Simulation summary

## MoW₂Si₆ [#69], (001) facet, 13.7 Å thick layer
r²SCAN results
WF: 4.3 eV

## NbPO5 [P4/nmm], neutral P vacancy, 28-atom cell
GGA-PBE results
total magnetization of the cell: 5 μ_B
maximum local spin moment: 0.916 μ_B

## Ga₃PAs₂ [#44]
RPBE+D3 results
cell volume per atom: 23 Å³ per atom

## titanium orthosilicate [#44], (110) facet, 4.9 Å thick layer
LAK results
E_vac − E_CBM: 5.6 eV